r2SCAN meta-GGA gives CdSbS2Br (C2/m) a lowest zone-centre optic mode frequency (negative when imaginary) of 29.30 cm-1, a ⟨ε∞⟩ of 7.241 and a static refractive index n(0) averaged over directions of 2.691.